First-principles data

* wurtzite AlN, pair made of interstitial H and a substitutional Be impurity at the Al site (H_i–Be_Al), charge -1, spin 1/2, about Cs symmetry, nucleus: Al with 4 N at 1.90 to 1.92 Å and 1 H at 1.94 Å, 1.94 Å from the atom with the most spin, mean of 2 alike: DD-PBE0 on HSE06 geometries (remark: this charge is never the stable one; the isotropic part lacks core polarization) isotropic ²⁷Al hyperfine coupling a -16.2 MHz, axial ²⁷Al hyperfine coupling b (A∥ = a + 2b) 1.83 MHz
* corundum (Al2O3), pair made of the O vacancy and a substitutional Hf impurity at the Al site (V_O–Hf_Al), charge 0, spin 1/2, about C1 symmetry, nucleus: Al with 5 O at 1.81 to 2.02 Å, 2.69 Å from the atom with the most spin: PBEsol on HSE06 geometries (remark: the isotropic part lacks core polarization) isotropic ²⁷Al hyperfine coupling a 204 MHz, axial ²⁷Al hyperfine coupling b (A∥ = a + 2b) 14.4 MHz
* A-La2O3, pair made of a substitutional F impurity at the O site and a substitutional Al impurity at the La site (F_O–Al_La), charge 0, spin 1/2, on the O site with 6 La at a mean 2.73 Å, about C1 symmetry, nucleus: Al with 4 O at 1.79 to 1.81 Å, part of the defect, 3.95 Å from the atom with the most spin: r2SCAN on HSE06 geometries (remark: the cell is far too small for this state; the isotropic part lacks core polarization) isotropic ²⁷Al hyperfine coupling a 13.9 MHz, axial ²⁷Al hyperfine coupling b (A∥ = a + 2b) 0.37 MHz
* beta-Ga2O3 (space group C2/m), Al on Ga's site next to Fe on Ga's site, charge +1, spin 2, on the Ga site with 6 O at a mean 2.00 Å and the Ga site with 6 O at a mean 2.00 Å, about C1 symmetry, nucleus: Al with 6 O at 1.87 to 1.99 Å, part of the defect, 3.07 Å from the atom with the most spin: DD-PBE0 on HSE06 geometries (remark: the ground state is unsure; the isotropic part lacks core polarization) isotropic ²⁷Al hyperfine coupling a 1.64 MHz, axial ²⁷Al hyperfine coupling b (A∥ = a + 2b) 0.77 MHz